DFT results

formula  system  method  remark  solution energy (taking up rock-salt MgO and giving off rutile TiO2) [eV per Mg]
unsupported (110) slab of rutile TiO2 (space group P42/mnm) containing 6 cation layers  p(2×1), clean surfaces, 1 Mg on Ti sites plus 1 O vacancy per 38 Å², dopants one cation layer below the surface  one-shot HSE06 on r²SCAN+rVV10 orbitals and geometries  not checked against measurements  1.458